Task: estimate the r²SCAN+rVV10 result for a Si dangling bond back-bonded to three C atoms near the SiO2/4H-SiC(11-20) interface (0.8 Å into the 4H-SiC from interface 1, total charge 0, reaction: Si• + H2 → Si-H + H) (remark: one path at one site in one model; the end is hardly a minimum; the same calculation in HSE06 missed its lab check).
Answer: energy change from the isolated neutral dangling bond and gaseous H2 to the final state 0.59 eV

Q: What does hybrid DFT (HSE06) give for a gallium dangling bond back-bonded to three nitrogen atoms near the interface of HfO2 with the (0001) surface of GaN (0.7 Å into the GaN from interface 1, the Ga face, (0001), of GaN against HfO2, total charge 0, reaction: Ga• + H2 → Ga-H + H) (remark: one path at one site in one model; the end was held apart, and is no minimum; the released atom ends up bonded, not free; not checked against measurements)?
A: The energy change from the isolated neutral dangling bond and gaseous H2 to the final state is 1.18 eV.

Q: What does DFT (r2SCAN) give for a gallium dangling bond back-bonded to three arsenic atoms near the interface of HfO2 with the (110) surface of GaAs (1.0 Å into the GaAs from interface 1, the upper (110) face of GaAs against HfO2, total charge 0, reaction: Ga• + H2 → Ga-H + H) (remark: one path at one site in one model; the H2 is bound to the site; the released atom ends up bonded, not free; the products have a lower arrangement; not checked against measurements)?
A: The energy change from the isolated neutral dangling bond and gaseous H2 to the final state is 0.63 eV.

Task: estimate the HISS result for a •N≡Si2Ga center near the Si3N4 interface with polar GaN surfaces (1.1 Å into the amorphous Si3N4 from interface 1, the Ga face, (0001), of GaN against Si3N4, total charge 0, reaction: N• + H2 → N-H + H) (remark: one path at one site in one model; the released atom ends up bonded, not free; an end point may not be fully relaxed; the path dips below its end; the products have a lower arrangement; not checked against measurements).
Answer: energy change from the isolated neutral dangling bond and gaseous H2 to the final state 0.78 eV

Task: estimate the DFT (r2SCAN) result for an interfacial Ge dangling bond (O₂Ge back-bonds) at the Ge(001)/GeO2 interface, structural model 2 (1.1 Å into the amorphous GeO2 from interface 1, total charge 0, reaction: Ge• + H2 → Ge-H + H) (remark: one path at one site in one model; the products have a lower arrangement; not checked against measurements).
Answer: energy change from the isolated neutral dangling bond and gaseous H2 to the final state 1.35 eV

Q: What does hybrid DFT (HSE06) give for a Ge dangling bond (backed by two Ge and one O) near the interface of Al2O3 on Ge(001) (0.3 Å into the Ge from interface 2, the lower (001) face of Ge against Al2O3, total charge 0, reaction: Ge• + H2 → Ge-H + H) (remark: one path at one site in one model; the released atom ends up bonded, not free; an end point may not be fully relaxed; not checked against measurements)?
A: The energy change from the isolated neutral dangling bond and gaseous H2 to the final state is 0.59 eV and the reaction energy ΔE_r with non-interacting reactants and non-interacting products is 1.65 eV.

Q: What does LC-ωPBE give for an N-Si2 dangling bond near the polar Al0.25Ga0.75N/Si3N4 interfaces (5.5 Å into the amorphous Si3N4 from interface 1, the metal face, (0001), of Al0.25Ga0.75N against Si3N4, total charge 0, reaction: N• + H2 → N-H + H) (remark: one path at one site in one model; an end point may not be fully relaxed; the path dips below its end; not checked against measurements)?
A: The energy change from the isolated neutral dangling bond and gaseous H2 to the final state is -0.05 eV.

Q: What does LC-ωPBE give for a Ge dangling bond (backed by three Si) near the interface of SiO2 on relaxed Si0.75Ge0.25(001) (0.5 Å into the Si0.75Ge0.25 from interface 2, total charge 0, reaction: Ge• + H2 → Ge-H + H) (remark: one path at one site in one model; the end is hardly a minimum; the same calculation in HSE06 missed its lab check)?
A: The energy change from the isolated neutral dangling bond and gaseous H2 to the final state is 1.28 eV.